Pd3PtIn4 in R-3m by DFT-r2SCAN -> average atomic basin volume of palladium from Bader analysis 18.3 Å3, average atomic basin volume of platinum from Bader analysis 21.6 Å3, average atomic basin volume of indium from Bader analysis 15.9 Å3